{"formula": "MgAlVO4", "sg": "Imma", "xc": "r²SCAN+U", "Bader partial charge averaged over Mg sites [e]": 1.75, "Bader partial charge averaged over Al sites [e]": 2.56, "Bader partial charge averaged over V sites [e]": 1.93, "Bader partial charge averaged over O sites [e]": -1.56}
{"formula": "Pd15Cu4In", "sg": "P4/mmm", "xc": "DFT (r2SCAN)", "Bader partial charge averaged over Pd sites [e]": -0.14, "Bader partial charge averaged over Cu sites [e]": 0.31, "Bader partial charge averaged over In sites [e]": 0.87}
{"formula": "Ho2Ni12As7", "sg": "P-6", "xc": "DFT (r2SCAN)", "Bader partial charge averaged over Ho sites [e]": 1.64, "Bader partial charge averaged over Ni sites [e]": 0.04, "Bader partial charge averaged over As sites [e]": -0.53}
{"formula": "InSb3", "sg": "Cmcm", "xc": "r²SCAN+rVV10", "Bader partial charge averaged over In sites [e]": 0.49, "Bader partial charge averaged over Sb sites [e]": -0.16}
{"formula": "BaAg4S3", "sg": "Cmcm", "xc": "DFT (r2SCAN)", "Bader partial charge averaged over Ag sites [e]": 0.32, "Bader partial charge averaged over Ba sites [e]": 1.50, "Bader partial charge averaged over S sites [e]": -0.93}
{"formula": "LaPt2O4", "sg": "I41/a", "xc": "DFT (r2SCAN)", "Bader partial charge averaged over La sites [e]": 2.21, "Bader partial charge averaged over Pt sites [e]": 1.03, "Bader partial charge averaged over O sites [e]": -1.07}
{"formula": "ordered ScHf1.5Zr0.5N3", "sg": "C2/m", "xc": "DFT (r2SCAN)", "Bader partial charge averaged over Sc sites [e]": 1.76, "Bader partial charge averaged over Hf sites [e]": 2.13, "Bader partial charge averaged over Zr sites [e]": 1.97, "Bader partial charge averaged over N sites [e]": -1.98}
{"formula": "EuPdTl2", "sg": "Cmcm", "xc": "DFT (r2SCAN)", "Bader partial charge averaged over Eu sites [e]": 1.31, "Bader partial charge averaged over Pd sites [e]": -0.74, "Bader partial charge averaged over Tl sites [e]": -0.28}
{"formula": "CaLaRu2Ge2", "sg": "P4mm", "xc": "DFT (r2SCAN)", "Bader partial charge averaged over Ca sites [e]": 1.34, "Bader partial charge averaged over La sites [e]": 1.34, "Bader partial charge averaged over Ru sites [e]": -0.69, "Bader partial charge averaged over Ge sites [e]": -0.65}
{"formula": "K2NaSb", "sg": "P6_3/mmc", "xc": "r²SCAN+rVV10", "Bader partial charge averaged over K sites [e]": 0.71, "Bader partial charge averaged over Na sites [e]": 0.75, "Bader partial charge averaged over Sb sites [e]": -2.17}
{"formula": "MgV2O4", "sg": "P1", "xc": "r²SCAN+U", "Bader partial charge averaged over Mg sites [e]": 1.75, "Bader partial charge averaged over V sites [e]": 1.93, "Bader partial charge averaged over O sites [e]": -1.40}
{"formula": "NbNiSn", "sg": "F-43m", "xc": "DFT (r2SCAN)", "Bader partial charge averaged over Nb sites [e]": 1.11, "Bader partial charge averaged over Ni sites [e]": -0.94, "Bader partial charge averaged over Sn sites [e]": -0.17}
{"formula": "C2H4O6P2Sn2", "sg": "P21/c", "xc": "r²SCAN+rVV10", "Bader partial charge averaged over Sn sites [e]": 1.50, "Bader partial charge averaged over H sites [e]": 0.06, "Bader partial charge averaged over C sites [e]": -0.69, "Bader partial charge averaged over P sites [e]": 3.66, "Bader partial charge averaged over O sites [e]": -1.53}
{"formula": "ZrNi5Sb", "sg": "P4/mmm", "xc": "DFT (r2SCAN)", "Bader partial charge averaged over Zr sites [e]": 1.58, "Bader partial charge averaged over Ni sites [e]": -0.34, "Bader partial charge averaged over Sb sites [e]": 0.13}
{"formula": "Hf4AuC2N", "sg": "R-3m", "xc": "DFT (r2SCAN)", "Bader partial charge averaged over Hf sites [e]": 1.95, "Bader partial charge averaged over Au sites [e]": -1.41, "Bader partial charge averaged over C sites [e]": -2.22, "Bader partial charge averaged over N sites [e]": -1.94}
{"formula": "FeB-type EuCu", "xc": "DFT (r2SCAN)", "Bader partial charge averaged over Eu sites [e]": 1.06, "Bader partial charge averaged over Cu sites [e]": -1.06}